First-principles data

Within HSE06 on r²SCAN geometries, a Zn atom (bonded to 4 O; 3.92 Å from the defect) at an O vacancy holding one H (charge +1; as H on metal; the missing O was bonded to 1 Ga and 2 Zn; nearest metals Ga at 1.7 Å, Zn at 1.9 Å, Zn at 3.3 Å, Zn at 3.3 Å and Ga at 3.3 Å) in non-crystalline Ga-Zn oxide of metal composition Ga:Zn = 1:2 (remark: such values missed their lab check; a learned potential made the glass) is found to have a quadrupole coupling C_Q of ⁶⁷Zn of 21.4 MHz.

A Zn atom (bonded to 4 O and 1 H; to 5 O without the defect; 2.04 Å from the defect) at an O vacancy holding one H (charge +1; as H on metal; the missing O was bonded to 1 In and 3 Zn; nearest metals Zn at 1.7 Å, Zn at 2.2 Å, In at 2.2 Å, Zn at 2.5 Å and Zn at 3.2 Å) in non-crystalline In-Zn oxide of metal composition In:Zn = 1:3 was studied in LAK on r²SCAN geometries (remark: such values missed their lab check; a learned potential made the glass), where its quadrupole coupling C_Q of ⁶⁷Zn equals -9.5 MHz.

A Zn atom (bonded to 4 O; 3.61 Å from the defect) at an O vacancy with one H 2.5 Å away (charge -1; as H on metal; the missing O was bonded to 1 Ga and 3 Zn; the metals nearest to the vacant site are Ga at 1.6 Å, Zn at 1.6 Å, Zn at 1.7 Å, Zn at 2.5 Å and Ga at 3.2 Å) in non-crystalline Ga-Zn oxide of metal composition Ga:Zn = 1:5 was studied in HSE06 on r²SCAN geometries (remark: such values missed their lab check; a learned potential made the glass; metals trap two of the electrons, and in HSE06 such forms are almost never as stable as charge +1), where its quadrupole coupling C_Q of ⁶⁷Zn equals -23.2 MHz.

A Zn atom (bonded to 4 O; 2.90 Å from the defect) at interstitial H (charge +1; as a hydroxyl; nearest metals Zn at 2.3 Å, Zn at 2.4 Å, In at 2.5 Å, In at 2.7 Å and Zn at 2.9 Å) in non-crystalline In-Zn oxide of metal composition In:Zn = 1:5 was studied in HSE06 on r²SCAN geometries (remark: such values missed their lab check; a learned potential made the glass), where its quadrupole coupling C_Q of ⁶⁷Zn equals -21.2 MHz.

A Zn atom (bonded to 4 O; 3.59 Å from the defect) at interstitial H (charge -1; as H on metal; nearest metals Zn at 1.6 Å, Zn at 1.7 Å, In at 2.9 Å, In at 3.3 Å and Zn at 3.6 Å) in non-crystalline In-Zn oxide of metal composition In:Zn = 2:1 was studied in LAK on r²SCAN geometries (remark: such values missed their lab check; a learned potential made the glass; usually not the lowest form at this charge; includes a lasting rearrangement of the glass), where its quadrupole coupling C_Q of ⁶⁷Zn equals 21.9 MHz.

Within DFT (r2SCAN), a Zn atom (neighbours O at 1.90, 1.96 and 2.00 Å; H at 1.64 Å; nearest metal Zn at 2.70 Å; 1.64 Å from the defect) at an O vacancy with one H 3.1 Å away (charge -1; as H on metal; the missing O was bonded to 1 In, 1 Ga and 2 Zn; the metals nearest to the vacant site are In at 1.7 Å, In at 2.1 Å, Zn at 2.2 Å, Ga at 2.7 Å and Zn at 3.2 Å) in amorphous In-Ga-Zn oxide (In:Ga:Zn = 1:1:2) (remark: such values missed their lab check; a learned potential made the glass; metals trap two of the electrons, and in HSE06 such forms are almost never as stable as charge +1; includes a lasting rearrangement of the glass) is found to have a quadrupole coupling C_Q of ⁶⁷Zn of -17.1 MHz and a field-gradient asymmetry η of 0.85.

A Zn atom (bonded to 4 O; 3.77 Å from the defect) at an O vacancy with one H 3.7 Å away (charge +1; as H on metal; the missing O was bonded to 3 In and 2 Zn; the metals nearest to the vacant site are Zn at 2.2 Å, In at 2.2 Å, In at 2.3 Å, In at 2.5 Å and Zn at 2.5 Å) in amorphous In-Ga-Zn-O (In:Ga:Zn = 2:1:3) was studied in HSE06 on r²SCAN geometries (remark: such values missed their lab check; a learned potential made the glass), where its quadrupole coupling C_Q of ⁶⁷Zn equals -18.3 MHz.

A Zn atom (bonded to 5 O at 1.92 to 2.28 Å) in amorphous In-Ga-Zn oxide (In:Ga:Zn = 4:1:1) (defect-free, quenched sample 6) was studied in HSE06 on r²SCAN geometries (remark: such values missed their lab check; a learned potential made the glass), where its quadrupole coupling C_Q of ⁶⁷Zn equals -25.6 MHz.

Within LAK on r²SCAN geometries, a Zn atom (bonded to 4 O; 2.46 Å from the defect) at interstitial H (charge -1; as a hydroxyl; nearest metals Zn at 2.5 Å, Ga at 2.5 Å, Zn at 2.5 Å, Ga at 2.6 Å and Ga at 3.0 Å) in non-crystalline Ga-Zn oxide of metal composition Ga:Zn = 1:1 (remark: such values missed their lab check; a learned potential made the glass; metals trap two of the electrons; includes a lasting rearrangement of the glass; the sign means little, as η is near 1) is found to have a quadrupole coupling C_Q of ⁶⁷Zn of 22.6 MHz.

A Zn atom (bonded to 4 O; 3.00 Å from the defect) at interstitial H (charge -1; as a hydroxyl; nearest metals Zn at 2.5 Å, Zn at 2.6 Å, Ga at 2.6 Å, Zn at 2.7 Å and Zn at 3.0 Å) in amorphous In-Ga-Zn-O (In:Ga:Zn = 5:1:6) was studied in LAK on r²SCAN geometries (remark: such values missed their lab check; a learned potential made the glass; it may ionize in a larger cell; metals trap two of the electrons, and in HSE06 such forms are almost never as stable as charge +1; includes a lasting rearrangement of the glass), where its quadrupole coupling C_Q of ⁶⁷Zn equals 21.6 MHz.

A Zn atom (bonded to 4 O; to 5 O without the defect; 2.35 Å from the defect) at an O vacancy (charge +2; the missing O was bonded to 4 Zn; nearest metals Zn at 2.0 Å, Zn at 2.4 Å, Zn at 2.8 Å, Zn at 2.8 Å and Zn at 3.1 Å) in non-crystalline In-Zn oxide of metal composition In:Zn = 1:2 was studied in HSE06 on r²SCAN geometries (remark: such values missed their lab check; a learned potential made the glass; includes a lasting rearrangement of the glass), where its quadrupole coupling C_Q of ⁶⁷Zn equals 15.1 MHz.

A Zn atom (bonded to 4 O at 1.96 to 2.05 Å) in amorphous In-Ga-Zn oxide (In:Ga:Zn = 2:1:2) (defect-free, quenched sample 7) was studied in DFT (r2SCAN) (remark: such values missed their lab check; a learned potential made the glass), where its quadrupole coupling C_Q of ⁶⁷Zn equals -16.0 MHz and its field-gradient asymmetry η equals 0.63.

Within LAK on r²SCAN geometries, a Zn atom (neighbours O at 1.85, 1.92 and 1.94 Å; nearest metal Ga at 2.90 Å; 2.46 Å from the defect) at an O vacancy (charge +2; the missing O was bonded to 3 In and 1 Zn; nearest metals In at 2.3 Å, In at 2.3 Å, Zn at 2.5 Å, In at 2.5 Å and Ga at 3.4 Å) in amorphous In-Ga-Zn-O (In:Ga:Zn = 3:2:1) (remark: such values missed their lab check; a learned potential made the glass; includes a lasting rearrangement of the glass) is found to have a quadrupole coupling C_Q of ⁶⁷Zn of 48.8 MHz and a field-gradient asymmetry η of 0.35.

Within DFT (r2SCAN), a Zn atom (bonded to 4 O; 2.52 Å from the defect) at an O vacancy with one H 2.2 Å away (charge -1; as H on metal; the missing O was bonded to 2 Ga and 1 Zn; the metals nearest to the vacant site are Ga at 1.6 Å, Ga at 1.6 Å, Zn at 2.1 Å, Ga at 3.2 Å and Zn at 3.4 Å) in InGaZnO4 quenched into the amorphous state at 3 K ps⁻¹ (remark: such values missed their lab check; a learned potential made the glass; metals trap two of the electrons, and in HSE06 such forms are almost never as stable as charge +1) is found to have a quadrupole coupling C_Q of ⁶⁷Zn of 35.5 MHz and a field-gradient asymmetry η of 0.06.

Within DFT (r2SCAN), a Zn atom (bonded to 5 O at 1.95 to 2.34 Å) in amorphous In-Ga-Zn-O (In:Ga:Zn = 3:1:1) (defect-free, quenched sample 6) (remark: such values missed their lab check; a learned potential made the glass) is found to have a quadrupole coupling C_Q of ⁶⁷Zn of 21.7 MHz and a field-gradient asymmetry η of 0.61.

A Zn atom (neighbours O at 1.91, 1.97, 2.02 and 2.13 Å; nearest metal In at 3.09 Å; 1.99 Å from the defect) at an O vacancy (charge +2; the missing O was bonded to 2 Ga and 1 Zn; nearest metals Zn at 2.0 Å, Ga at 2.4 Å, Ga at 3.0 Å, Zn at 3.5 Å and In at 3.6 Å) in amorphous In-Ga-Zn-O (In:Ga:Zn = 1:4:1) was studied in LAK on r²SCAN geometries (remark: such values missed their lab check; a learned potential made the glass), where its quadrupole coupling C_Q of ⁶⁷Zn equals 51.5 MHz and its field-gradient asymmetry η equals 0.29.

A Zn atom (bonded to 4 O; 3.16 Å from the defect) at interstitial H (charge -1; as a hydroxyl; nearest metals Ga at 2.3 Å, Zn at 2.4 Å, Ga at 2.6 Å, Ga at 3.1 Å and Zn at 3.2 Å) in non-crystalline Ga-Zn oxide of metal composition Ga:Zn = 5:1 was studied in HSE06 on r²SCAN geometries (remark: such values missed their lab check; a learned potential made the glass; metals trap two of the electrons), where its quadrupole coupling C_Q of ⁶⁷Zn equals 21.4 MHz.

Within DFT (r2SCAN), a Zn atom (bonded to 4 O; 3.59 Å from the defect) at an O vacancy with one H 2.2 Å away (charge -1; as H on metal; the missing O was bonded to 2 In and 1 Zn; the metals nearest to the vacant site are Zn at 1.7 Å, In at 1.7 Å, In at 1.9 Å, Zn at 3.1 Å and Zn at 3.5 Å) in non-crystalline In-Zn oxide of metal composition In:Zn = 1:1 (remark: such values missed their lab check; a learned potential made the glass; it may ionize in a larger cell; metals trap two of the electrons, and in HSE06 such forms are almost never as stable as charge +1) is found to have a quadrupole coupling C_Q of ⁶⁷Zn of -20.7 MHz and a field-gradient asymmetry η of 0.48.

A Zn atom (bonded to 4 O; 3.02 Å from the defect) at interstitial H (charge -1; as a hydroxyl; nearest metals Ga at 2.3 Å, In at 2.8 Å, In at 2.8 Å, In at 2.9 Å and Ga at 2.9 Å) in amorphous In-Ga-Zn oxide (In:Ga:Zn = 2:3:1) was studied in HSE06 on r²SCAN geometries (remark: such values missed their lab check; a learned potential made the glass; metals trap two of the electrons, and in HSE06 such forms are almost never as stable as charge +1; includes a lasting rearrangement of the glass; the sign means little, as η is near 1), where its quadrupole coupling C_Q of ⁶⁷Zn equals 7.1 MHz.

Within DFT (r2SCAN), a Zn atom (bonded to 4 O; 3.87 Å from the defect) at an O vacancy holding one H (charge -1; as H on metal; the missing O was bonded to 1 In and 3 Zn; nearest metals Zn at 1.7 Å, Zn at 1.9 Å, Zn at 2.0 Å, In at 2.4 Å and Zn at 3.6 Å) in amorphous In-Ga-Zn-O (In:Ga:Zn = 1:1:4) (remark: such values missed their lab check; a learned potential made the glass; it may ionize in a larger cell; metals trap two of the electrons, and in HSE06 such forms are almost never as stable as charge +1; includes a lasting rearrangement of the glass) is found to have a quadrupole coupling C_Q of ⁶⁷Zn of -24.8 MHz and a field-gradient asymmetry η of 0.57.